Computed values

[TASK on r²SCAN+rVV10 geometries] 2H-WSe2 (P63/mmc) doped on the Se site to S/(S + Se) = 6.25% (2.0×10²¹ cm⁻³), layered bulk, neutral dopants in a periodic supercell, undoped r2SCAN+rVV10 lattice parameters, without SOC (remark: not checked against measurements): band velocity relative to the undoped band's (corrected for the array's band folding, conduction band, at the level that one electron per dopant would reach) = 0.99, spectral weight kept by the unfolded band (conduction band, at the level that one electron per dopant would reach) = 89 %, share of the band on S (conduction band, at the level that one electron per dopant would reach) = 2.2 %, share of the band on the replaced atom before doping (conduction band, at the level that one electron per dopant would reach) = 2.3 %
[r²SCAN] zinc-blende InP, Os atom occupying an In lattice site, net magnetization 0 μB (q = +1), 1 μB (q = 0) (remark: such energies were too low in their lab check): vertical emission energy if radiative (electron capture at charge +1) = 0.07 eV, vertical photoionization energy (electron release from charge 0) = 0.36 eV, vertical emission energy if radiative (hole capture at charge 0) = 0.67 eV, vertical photoionization energy (hole release from charge +1) = 0.96 eV
[rev-vdW-DF2//r²SCAN+rVV10] otherwise clean GaAs(110), reaction C(CH3)3* → H* + CH2C(CH3)2(g) (β-hydride elimination; the group's β H atom goes to the Ga atom that bore the alkyl) at two bonded surface atoms (Ga-C(CH3)3 and bare As), 1.35 nm² cell (remark: not checked against measurements; a higher saddle may lie on the way; a lower path may exist; the saddle covers only a later part of the step; the surface rearranged as it relaxed): activation barrier = 1.02 eV
[HSE06 on r²SCAN geometries] V-doped SiGe (F-43m, 7.3×10²⁰ cm⁻³, 3.12% of Si sites substituted), ordered alloy, neutral dopants in a periodic supercell, undoped r2SCAN lattice parameters, without SOC (remark: not checked against measurements): mean energy of the lowest majority-spin V d level in the conduction band (above the valence band edge) = 1.29 eV, bottom of the lowest majority-spin V d level in the conduction band (above the valence band edge) = 1.29 eV, top of the lowest majority-spin V d level in the conduction band (above the valence band edge) = 1.29 eV, filling of the lowest majority-spin V d level in the conduction band = 0.0 %, share on V of the lowest majority-spin V d level in the conduction band = 55 %
[PBEsol ΔSCF on r²SCAN geometries] β-Ga2O3 (C2/m), Li on Ga's site next to S on O's site, charge -2, on the O site with 3 Ga at 1.84 to 1.94 Å and the Ga site with 4 O at 1.84 to 1.87 Å, atom: Ga with 5 O at 1.95 to 2.13 Å and 1 S at 2.24 Å, 2.2 Å from the defect (remark: such values missed their lab check, which had only other elements): core-level Ga 2p binding-energy shift (relative to the same site in the perfect crystal) = -0.74 eV, core-level Ga 2p binding-energy shift (relative to the mean over Ga's sites in the perfect crystal) = -0.81 eV
[r²SCAN on HSE06 geometries] bixbyite In2O3 (Ia-3), defect pair of a Ga atom occupying an In lattice site and the F interstitial, charge 0, spin 1/2, on the In site with 6 O at a mean 2.18 Å, about C1 symmetry, nucleus: In with 1 F at 2.14 Å and 6 O at 2.15 to 2.27 Å, 2.24 Å from the atom with the most spin (remark: the isotropic part lacks core polarization): isotropic ¹¹⁵In hyperfine coupling a = -51.5 MHz, axial ¹¹⁵In hyperfine coupling b (A∥ = a + 2b) = -1.17 MHz
[r²SCAN] O-site N in amorphous Ga-Zn mixed oxide ([Ga]:[Zn] = 1:1), relative to half a molecule each of N2 and O2, electron chemical potential at the CBM, O site originally bonded to Ga at 1.85, 1.86 and 1.87 Å (remark: a learned potential made the glass; not checked against measurements, and a related check on crystals missed; a single hole may be bound too weakly; one site in one model): formation energy (charge 0) = 4.69 eV
[LAK on r²SCAN geometries] a-In–Ga–Zn–O with cation ratio In:Ga:Zn = 2:3:1, O atom (bonded to 1 In and 2 Ga at 1.83 to 2.16 Å), defect-free, melt-quenched sample 5 (remark: such values missed their lab check; a learned potential made the glass): quadrupole coupling C_Q of ¹⁷O = 4.21 MHz